DFT results

NbMo5PtAg [#25] by GGA-PBEsol -> minimum optical phonon frequency ω_min at the Γ point (imaginary modes negative) 89.66 cm^-1
K2Li2SeTe [#99], -2.4% [110] uniaxial strain by GGA-PBEsol (remark: without LO-TO splitting) -> highest optical phonon frequency at Γ 358 cm^-1
BaPt [#194] by GGA-PBEsol (remark: without LO-TO splitting) -> highest optical phonon frequency at Γ 153 cm^-1
ordered AlP0.25As0.75 [#6] by GGA-PBEsol -> isotropically averaged refractive index n(λ → ∞) 3.045
ordered Hf1.5Zr0.5Rh [#123] by PET-MAD-S 1.6 (machine-learned potential) (remark: without LO-TO splitting) -> highest optical phonon frequency at Γ 167 cm^-1
Y2ZrC2N [#12] by GGA-PBEsol -> isotropic aggregate V_P 7.281 km/s, aggregate shear-wave velocity V_S 4.251 km/s, θ_D from the mean sound velocity 579.2 K
Rb3NbSeTe3 [#160], (0001) plane strained biaxially by -2.4% by GGA-PBEsol (remark: doubtful) -> low-frequency dielectric constant 9.3
Cu2FeI4 [I-42m] by BEEF-vdW -> atomic volume 33.6 A^3/atom
Pd2Cu2InSn [#107] by MACE-MPA-0 (machine-learned potential) (remark: without LO-TO splitting) -> highest optical phonon frequency at Γ 185 cm^-1
HgZnSeS [Cc], -2.4% uniaxial strain along [010] by Stillinger-Weber (force field) -> minimum optical phonon frequency ω_min at the Γ point (imaginary modes negative) 77.48 cm^-1
HfNb2Mo3 [#65], same cell size and shape as TaNb2Mo3 by GGA-PBEsol -> bulk resistivity at room temperature 10.9 μΩ cm
HfSn2S4Se2 [#8] by PET-OMAD-S+D3(BJ) (machine-learned potential) -> Hill-averaged shear modulus G_H 25.44 GPa, E_Hill 63.76 GPa, maximum zone-centre vibrational frequency of the computational cell 324.6 cm^-1, alloy formation enthalpy from the Cm parent compounds Sn3S4Se2 and Hf3S4Se2 43.15 meV atom⁻¹, Hill-averaged Poisson ratio 0.253
Sc3Pd2Au [#123] by HSE03 -> DOS near E_F (about ±0.2 eV) 0.540 states/eV per atom
NaCdIrH6 [F-43m], at 5 GPa by r²SCAN -> atomic volume 8.7 A^3/atom
ScHfMo4 [#216], P = 2.5 GPa by GGA-PBEsol -> atomic volume 17.3 A^3/atom
Cs3Ag2I [#123] by MS-PBEl -> atomic volume 52.0 A^3/atom